4H-SiC (P63mc, #186), Rh(i) defect, 4H polytype, charge +2, spin 1/2, about Cs symmetry; r2SCAN on HSE06 geometries; spin population summed over all C atoms 0.30 electrons; spin population summed over all Rh atoms 0.51 electrons; spin population summed over all Si atoms 0.20 electrons
C (Fd-3m, #227), Vac(C)-Sn(C) complex, charge -1, spin 1/2, about C2h symmetry; r2SCAN on HSE06 geometries; spin population summed over all C atoms 0.99 electrons; spin population summed over all Sn atoms 0.01 electrons
monoclinic HfO2, Cu(i)-C(O) complex, charge 0, spin 1/2, on the O site with 4 Hf at a mean 2.20 Å, about C1 symmetry; r2SCAN on HSE06 geometries; spin population summed over all C atoms 0.60 electrons; spin population summed over all Cu atoms 0.12 electrons; spin population summed over all Hf atoms 0.10 electrons; spin population summed over all O atoms 0.18 electrons